First-principles data

* trigonal Pt8Sb [P-3m1, no. 164]: r2SCAN volume per atom 15.8 Å³/atom
* orthorhombic Al4Ge3Sb4SiO24 [Cmm2, no. 35]: HSE06 computed bandgap energy 4.06 eV
* Ac2Si2S7 [P21/c]: r2SCAN G 18 GPa, Young's modulus of elasticity 47 GPa
* Zr6SiBr12 [R-3]: HSE06 computed Eg (direct) 0.42 eV